Calculated properties

| Formula | Symmetry | Theory | Result |
|---|---|---|---|
| Fe₄NiPd₃ | C2/m | r2SCAN with spin–orbit coupling | spin magnetization 1.54 T |
| LaNi₂Zn₂ | I4/mmm | DFT (r2SCAN) | theoretical E_gap 0.0 eV |
| La₁₂Co₅Ir | C2/m | r2SCAN+rVV10 | Ir 5d PDOS per atom integrated over occupied states 7.9; iridium 5d band centre (filled states only, Fermi level at zero) -3.00 eV |
| NaVTe₂ | C2/m | r2SCAN+rVV10 | ε2^inter(0.5 eV) 5.0; ε2^inter(0.75 eV) 7.9; ε2^inter(1 eV) 11; ε2^inter(1.25 eV) 4.6; ε2^inter(1.5 eV) 3.4; ε2^inter(2 eV) 4.4 |